Simulation summary

With r2SCAN+rVV10 on rescaled PBEsol geometries, we obtain for the (11$\bar{2}$4) surface of cobalt (Co) (space group #194) (off-cut from (0001), not reconstructed) (remark: not checked against measurements) an electron work function of 4.39 eV. When Co (hcp, P63/mmc) is measured, the work function is 5 eV.

With rev-vdW-DF2 with HSE06 band edges, we obtain for interstitial Ta in cubic BAs (space group F-43m) (with the pure elements as reservoirs) (remark: a lower state may be missing; not checked against measurements) a defect formation enthalpy with the Fermi energy at midgap of 5.98 eV and a stable charge state q at midgap E$_{F}$ of 1 e.

With LC-ωPBE-D3(BJ)/SMD//B3LYP-D4, we obtain for OH⁻ attack on Si(SiH$_{3}$)(SnH$_{3}$)(OH)–H (molecular model of SiGeSn) in water with rupture of the Si–H bond (3 added explicit waters, c(etchant) = 1 mol/L, along the associative path) (remark: this method missed its lab check; the change with temperature is unreliable) a log10 of the per-bond transition state theory rate in s⁻¹ at 80 °C in 1 M etchant of 3.8.

With transition-state theory on HSE06-D3(BJ)//r2SCAN+rVV10, we obtain for the reaction O-H* + MoCp2H2 → O-MoH2(C5H5)* + CpH (MoCp2H2 = bis(cyclopentadienyl)dihydridomolybdenum) on methyl-terminated amorphous SiO$_{2}$ with residual OH (2.8 Si-CH$_{3}$ and 1.4 OH per nm²), a model of SiOCH (1.45 nm² surface unit cell, gas-phase pressure of 10 Pa) (remark: r2SCAN+rVV10 missed its lab check on sticking probabilities; one patch of a glass that a learned potential made; the slab may have a lower form) a log10 of the site-normalized net reaction rate in s⁻¹ at 150 °C, with competing channels neglected of -14.0, a log10 of the site-normalized net reaction rate in s⁻¹ at 250 °C, with competing channels neglected of -11.6, a log10 of the site-normalized net reaction rate in s⁻¹ at 350 °C, with competing channels neglected of -10.0 and a log10 of the site-normalized net reaction rate in s⁻¹ at 450 °C, with competing channels neglected of -8.9.